Formula	Symmetry	System	Method	Remark	Result	measured
ZrSiC₂	P3m1	-	PBEsol	doubtful	mean electron mass 0.73 electron masses	-
TiTa	Cmmm	uniaxial strain ε = -2.4% along [100]	PBEsol	without LO-TO splitting	top optical phonon 166 cm⁻¹	-
zinc blende TaC	-	sheared by +6.75% between the [001] and [110] axes	PBE	without LO-TO splitting	top optical phonon 633 cm⁻¹	-
Ag₃Cu₃Sn₂	Pmm2	(100) in-plane biaxial strain of -0.5%	PBEsol	-	lattice constant a 4.515 Å; lattice constant b 5.772 Å; lattice constant c 4.932 Å; density 9.709 g/cm³; mean distance to the nearest neighbour 2.729 Å; shortest distance from Sn to its first shell of neighbours 2.704 Å	-
Ca₂TlTaO₆	P4/mmm	-	vdW-DF-cx	-	volume 14.2 Å³ per atom	-
KYZr2O6	Amm2	-	r2SCAN	-	calculated smallest direct gap 4.634 eV	-
KLaTe₂	R3̄m	uniaxial strain ε = -3% along [11̄00]	PBE0@PBE	-	calculated band gap 2.65 eV	-
CdI2-type SnSe₂	-	-	revPBE+D3(BJ)	-	calculated smallest direct gap 0.841 eV	smallest direct gap = 1.62 eV (CdI2 type (C6), direct transition, optical absorption)
AuScO2	P63/mmc	+3% biaxial strain in the (0001) plane	PBEsol	doubtful	mean electron mass 0.57 electron masses	-
fluorite-type SrF₂	-	-2.25% biaxial strain parallel to (001), zero out-of-plane strain	GW (G0W0 from PBE)	-	calculated band gap 10.45 eV	-
Hf₅ZrCN₅	Cm	-	r2SCAN	-	lattice constant a 16.75 Å; lattice constant b 3.220 Å; lattice constant c 5.585 Å; density 12.46 g/cm³; mean distance to the nearest neighbour 2.252 Å; β of the conventional cell 109.5 °	-
galena (PbS)	Fm-3m	-1.5% biaxial strain in the (001) plane	optB86b-vdW	-	energy relative to the unstrained cell 6.416 meV/atom; mean in-plane stress, positive in tension -2.575 GPa	-